{"compound": "Y3Cu4Si4", "space_group": "Immm", "system": "compare: mixture", "method": "PBEsol", "band gap in PBEsol [eV]": 0.00}
{"compound": "Ti7N8", "space_group": "Fm-3m", "system": "compare: mixture", "method": "PBEsol", "band gap in PBEsol [eV]": 0.00}
{"compound": "NbIrGe", "space_group": "Pnma", "system": "compare: structure", "method": "PBEsol", "band gap in PBEsol [eV]": 0.00}
{"compound": "FeTiTe", "space_group": "F-43m", "system": "compare: mixture", "method": "PBEsol", "band gap in PBEsol [eV]": 0.98}
{"compound": "Pt3P2", "space_group": "Ibam", "system": "compare: mixture", "method": "PBEsol", "band gap in PBEsol [eV]": 0.00}
{"compound": "TiRe4OsN2", "space_group": "P-3m1", "system": "compare: mixture", "method": "PBEsol", "band gap in PBEsol [eV]": 0.00}
{"compound": "Hf2Ni3Ge4", "space_group": "Cmce", "system": "compare: mixture", "method": "PBEsol", "band gap in PBEsol [eV]": 0.00}